[HSE] Be4MgSe4Te (Imm2): mean atomic volume = 20 A^3/atom
[HSE] tetragonal AgHg₂BSe₄ (No. 82), +0.8% biaxial strain in the (001) plane: calculated lowest direct bandgap = 0.624 eV, energy relative to the unstrained structure = 0.624 meV per atom, avg. in-plane stress (+ = tension) = 0.517 GPa
[r2SCAN+SOC] orthorhombic PtRh₂Cu intermetallic (No. 65): ΔEf = 0.0 eV/atom
[r2SCAN+rVV10] tetragonal CdMnSn intermetallic (No. 129) (remark: not the ground state): unit cell dimension a = 4.338 angstrom, lattice parameter c = 6.739 angstrom, mass per unit volume = 7.491 g/cm³, average nearest-neighbour interatomic distance = 2.832 angstrom
[r2SCAN+SOC] trigonal SnVAsO₆ (No. 149) (remark: not the ground state): net magnetic moment μ = 0.2 Bohr magnetons per atom
[GGA-PBEsol] orthorhombic ordered Zr₀.₅Hf₀.₅N (No. 51): wavenumber of the lowest-lying optical phonon at the Brillouin zone centre (negative if imaginary) = 131.4 cm^-1, λ = 0.352, electronic mean free path at T = 300 K = 10.00 nm
[r2SCAN0+SOC] triclinic RbCdSbBr₃Cl₃ (No. 1), +1.6% uniaxial strain along [100], other dimensions held: calculated lowest direct bandgap = 4.554 eV
[GGA-PBEsol] tetragonal Ga₂AlAsSb₂ (No. 119), -2% uniaxial strain along [110]: N(E) within ~0.2 eV of EF = 0.364 states/eV per atom, energy relative to the unstrained structure = 3.044 meV per atom, applied uniaxial stress (σ > 0 for tension) = -2.180 GPa
[DFT-LDA] tetragonal SrAg₂Te₂ (strontium silver telluride) (No. 139): calculated lowest direct bandgap = 0.316 eV
[GGA-PBEsol] rhombohedral Mg₂Hg₃Se₃Te₂ (No. 160), +1.5% biaxial strain in the (0001) plane (remark: without LO-TO splitting): ω_max(Γ) = 295 cm^-1
[HSE] monoclinic Mg₃Te₂S (No. 9), at 0.5 GPa: calculated E_gap = 3.2 eV
[PET-OMat-S (machine-learned potential)] SrCa2In2As4 (C2/m): mean atomic volume = 30 A^3/atom